Computed values

With r2SCAN, we obtain for the (100) surface of Co2AgCu [I4/mmm] (8.9 Å film) an average nearest-neighbor distance of 2.503 angstrom, a slab thickness d between the centres of the outermost atoms of 7.528 angstrom and a shortest interatomic distance of 2.432 angstrom.

With HSE06+D3, we obtain for a 2D form of Mo₂S₃Te [C2/m] (3 layers) an average nearest-neighbor distance of 2.431 angstrom, a thickness between the outermost atoms of 16.68 angstrom and an average spacing between adjacent layers of 6.604 angstrom.

With r2SCAN, we obtain for the (010) surface plane of Sr₄SbBr₅ [C2/m] (9.2 Å film) an average nearest-neighbor distance of 3.053 angstrom, a slab thickness d between the centres of the outermost atoms of 7.768 angstrom and a shortest interatomic distance of 2.942 angstrom.

With r2SCAN, we obtain for the (110) surface plane of AlPt₂Mg [P4/mmm] (4.1 Å film) an average nearest-neighbor distance of 2.635 angstrom, a slab thickness d between the centres of the outermost atoms of 2.350 angstrom and a shortest interatomic distance of 2.554 angstrom.

With HSE06, we obtain for the (100) surface of BeGeN2 [Pna21] (12.9 Å film) an average nearest-neighbor distance of 1.728 angstrom, a slab thickness d between the centres of the outermost atoms of 11.07 angstrom and a shortest interatomic distance of 1.562 angstrom.

Calculations on the (112̄0) surface plane of Mo₂CrCN₂ [P6̄m2] (4.2 Å film) with r2SCAN yield an average nearest-neighbor distance of 1.997 angstrom, a slab thickness d between the centres of the outermost atoms of 2.710 angstrom and a shortest interatomic distance of 1.897 angstrom.

With r2SCAN, we obtain for the (110) surface plane of Sc₅GeS₄ [I4/m] (11.7 Å film) an average nearest-neighbor distance of 2.536 angstrom, a slab thickness d between the centres of the outermost atoms of 10.84 angstrom and a shortest interatomic distance of 2.419 angstrom.

Calculations on the (001) surface plane of Ag₂Pt₃ [I4/mmm] (10.1 Å film) with r2SCAN yield an average nearest-neighbor distance of 2.789 angstrom, a slab thickness d between the centres of the outermost atoms of 8.036 angstrom and a shortest interatomic distance of 2.787 angstrom.

Calculations on the (311) surface of L12 TiCo3 [Pm-3m] (5.3 Å film) with r2SCAN (remark: doubtful) yield an average nearest-neighbor distance of 2.389 angstrom, a slab thickness d between the centres of the outermost atoms of 4.302 angstrom and a shortest interatomic distance of 2.308 angstrom.

With HSE06, we obtain for the (010) surface plane of Cu₂MgSiSSe₃ [Cm] (11.9 Å film) an average nearest-neighbor distance of 2.270 angstrom, a slab thickness d between the centres of the outermost atoms of 12.04 angstrom and a shortest interatomic distance of 2.152 angstrom.

With r2SCAN, we obtain for the (001) surface plane of CoCr [Pmma] (4.3 Å film) an average nearest-neighbor distance of 2.346 angstrom, a slab thickness d between the centres of the outermost atoms of 2.485 angstrom and a shortest interatomic distance of 2.346 angstrom.

Calculations on the (100) surface of CaAuAl [P4/nmm] (6.4 Å film) with r2SCAN yield an average nearest-neighbor distance of 2.751 angstrom, a slab thickness d between the centres of the outermost atoms of 4.289 angstrom and a shortest interatomic distance of 2.561 angstrom.